Simulation summary

With rev-vdW-DF2, we obtain for atomic H adsorbed on Al-terminated RuAl(100) precovered with 1.9 chd per nm² (1.61 nm² cell, chd: 1,3-cyclohexadiene) (remark: the program warned about an electronic state) a shortest bond from adsorbate H to surface Ru of 1.67 Å.
With rev-vdW-DF2, we obtain for atomic H on RuSi(110) (CsCl structure, Ru/Si termination) precovered with 10.3 O nm⁻² (0.97 nm² cell) (remark: the surface itself rearranges; the layer has a lower arrangement that the search missed; may include a further rebuilding of the surface) a shortest bond from adsorbate H to surface Ru of 1.63 Å.